Simulation summary

- Y2ScInN4 (R3m), (0001) biaxial strain, ε = -2.4%: SevenNet-l3i5 (machine-learned potential) energy relative to the unstrained cell 18.30 meV/atom, mean in-plane stress, positive in tension -9.233 GPa
- ZrPtSe3Te, sheet, +2% biaxial strain in its plane: CHGNet 0.3.0 (machine-learned potential) energy relative to the unstrained cell 2.427 meV/atom, mean in-plane stress, positive in tension 0.442 N/m
- PbZrO3 (Amm2), (001) biaxial strain, ε = +1%: PET-MAD-S 1.6 (machine-learned potential) energy relative to the unstrained cell 2.452 meV/atom, mean in-plane stress, positive in tension 2.662 GPa
- Nb2CrFe (P4/mmm): DFT-PBEsol density of states within about 0.2 eV of the Fermi level 0.681 states/eV per atom, mean Fermi velocity 2.894 10⁵ m/s, spin polarisation near the Fermi level 15.78 %
- SnVH3 (Cmcm): optB88-vdW net moment 0.30 μB/atom
- Zr3GeO8 (Cmmm): LDA (VWN) hole mass (harmonic mean over directions) 2.081 m_e
- HfSn3S6Se2 (Cm): MACE-MPA-0 (machine-learned potential) bulk modulus 33 GPa
- rock-salt LiCl (Fm-3m), at p = 1.5 GPa: DFT (LDA) hole mass (harmonic mean over directions) 1.156 m_e